DFT results

cubic diamond (C), Be substitutional complexed with an O substitutional (Be$_\text{C}$–O$_\text{C}$), charge -1, spin 1/2, about Cs symmetry, nucleus: C with 4 C at 1.49 to 1.55 Å, 1.49 Å from the atom with the most spin by DD-PBE0 on HSE06 geometries → isotropic ¹³C hyperfine coupling constant -25.5 MHz, ¹³C anisotropic hyperfine parameter b (A∥ = a + 2b) 1.07 MHz, integrated spin magnetization in the atom's Voronoi volume -0.004 electrons
4H-SiC (P6$_3$mc, no. 186), Ru replacing Si (Ru$_\text{Si}$), 4H polytype, charge +1, spin 1/2, on the hexagonal site of Si, about C1 symmetry, nucleus: C with 3 Si at 1.90 to 1.91 Å and 1 Ru at 1.95 Å, 1.95 Å from the atom with the most spin, mean of 3 alike by PBEsol on HSE06 geometries (remark: sensitive to the k-mesh) → isotropic ¹³C hyperfine coupling constant -6.08 MHz, ¹³C anisotropic hyperfine parameter b (A∥ = a + 2b) 3.86 MHz, integrated spin magnetization in the atom's Voronoi volume 0.034 electrons